interstitial H near the interface of SiO2 on relaxed Si0.25Ge0.75(001), 0.6-Å depth in Si₀.₂₅Ge₀.₇₅ relative to interface 2, 2 Si first neighbours at q = +1 versus 1 at q = -1
functional: HSE06
remark: one site in one model; its rebonding leaves an atom further out short of a bond; this method missed its lab check
effective correlation energy U for defect charge q = 0: -0.59 eV